1. CH₃C(ads) on Ir(211): rev-vdW-DF2 shortest interfacial C–Ir bond, adsorbate C to surface Ir 2.01 Å, C–C bond length in the adsorbate 1.49 Å, length of the C–H bond in the adsorbed state 1.10 Å
2. cyclo[CCH2CH2CHCHCHCH2CH] adsorbed on Al/Ir-terminated IrAl(110): rev-vdW-DF2 shortest interfacial C–Ir bond, adsorbate C to surface Ir 2.08 Å, shortest interfacial C–Al bond, adsorbate C to surface Al 2.23 Å, shortest interfacial H–Ir bond, adsorbate H to surface Ir 1.82 Å, longest carbon-carbon bond length in the adsorbate 1.55 Å, length of the C–H bond in the adsorbed state 1.22 Å
3. CH3CO adsorbed on Si-terminated IrSi(011) (axes b < a < c): rev-vdW-DF2 shortest interfacial C–Ir bond, adsorbate C to surface Ir 1.97 Å, shortest interfacial C–Si bond, adsorbate C to surface Si 2.38 Å, shortest interfacial O–Si bond, adsorbate O to surface Si 1.80 Å, longest C–H bond in the adsorbed species 1.10 Å, C–C bond length in the adsorbate 1.49 Å, length of the C–O bond in the adsorbed state 1.31 Å